DFT results

Compound, Symmetry, System, observed, Theory, Remark, Mean electron effective mass [electron masses]
Hf₃ZrS₅Se₃, "Pm, no. 6", +1.5% uniaxial strain along [100], -, PBE+D3(BJ), doubtful, 0.48
InGaAl2O6, R3, +3% uniaxial strain along [11-20], -, optB88-vdW, -, 0.29
zirconium titanium oxide ZrTiO₄, "I4̄m2, no. 119", -1% biaxial strain in the (001) plane, -, PBEsol+D3(BJ)-ATM, -, 0.73
thallium zinc hafnium sulfide Tl₂ZnHfS₄, "C2/m, no. 12", -, -, LDA, -, 0.68
LuF3, P-3c1, +1.2% uniaxial strain along [0001], -, PBE+D3, -, 0.49
MgZn2O3, P3m1, at 4 GPa, -, r²SCAN, -, 0.25
Sr₂CP₂Cl₂, "C2/m, no. 12", "-3% biaxial strain in the (001) plane, other dimensions held", -, LDA, -, 1.39
Zr₂TiSiO₈, "Cmmm, no. 65", -1% uniaxial strain along [100], -, r²SCAN, doubtful, 1.81
barium titanium tin oxide Ba₂TiSnO₆, "Pmm2, no. 25", +0.5% biaxial strain in the (010) plane, -, PBE, -, 0.36
Li2NbAsO6, R-3, on the lattice of Li2NbSbO6, -, PBE, -, 0.64
Ge₈SSe₇, "Pm, no. 6", -1.5% biaxial strain in the (001) plane, -, LAK, -, 0.25
tetragonal Ruddlesden-Popper Sr3Hf2O7, I4/mmm, -, -, r2SCAN+SOC, -, 0.52
scandium indium aluminum nitride ScInAl₂N₄, "P3m1, no. 156", -, -, rSCAN, -, 0.31
Ga3PAsSb, Cm, -, -, PBEsol, -, 0.04
arsenopyrite FeAsS, -, -2.25% biaxial strain in the (001) plane, -, PBE, -, 2.12
barium strontium titanium oxide Ba₂SrTi₃O₉, "P4mm, no. 99", +1.5% biaxial strain in the (100) plane, -, PBE, -, 0.66
trigonal K₂GeF₆, -, -0.75% uniaxial strain along [0001], -, LDA, -, 0.66
yttrium scandium aluminum nitride YSc₂Al₂N₅, "I4mm, no. 107", -, -, PBEsol, -, 0.22
Lu2TaNbO8, Immm, "+2.4% uniaxial strain along [001], other dimensions held", -, r²SCAN, doubtful, 1.11
barium magnesium niobium oxide Ba₃MgNb₂O₉, "P3̄m1, no. 164", "-3.6% uniaxial strain along [0001], other dimensions held", -, PBEsol, -, 0.66
Pb4Zr2Sb2O13, Imm2, at 9 GPa, -, PBEsol, -, 0.33
lanthanum yttrium scandium oxide LaYSc₂O₆, "Cm, no. 8", "+2.25% uniaxial strain along [100], other dimensions held", -, LDA, -, 1.42
MgZnH₃F, "Amm2, no. 38", -, -, PBE, -, 0.41
gamma-Mg₂SiO₄, -, -3% biaxial strain in the (001) plane, -, PBEsol, -, 0.40
SnGe₂SiO₈, "C2/m, no. 12", +0.5% biaxial strain in the (001) plane, -, PBEsol, -, 0.25
tetragonal BaTiO₃, "P4mm, no. 99", -, electron mass = 6.5 m_e, PBEsol, -, 0.63
lanthanum bismuth aluminum oxide LaBiAl₂O₆, "P4/nbm, no. 125", -, -, LAK, -, 0.59
SnSi2Ge3, I-4m2, -, -, PBE, doubtful: the gap is so narrow that the bands may be inverted, 0.04
GeSiO₄, "C2, no. 5", -1.2% biaxial strain in the (001) plane, -, PBE, -, 0.59
MgZnSSe, P3m1, -, -, rSCAN, -, 0.21
indium aluminum oxide In₃AlO₆, "R3, no. 146", -1% biaxial strain in the (10-10) plane, -, LDA, -, 0.23
strontium hafnium titanium oxide Sr₃HfTiO₇, "I4mm, no. 107", -1% biaxial strain in the (110) plane, -, r²SCAN, -, 0.71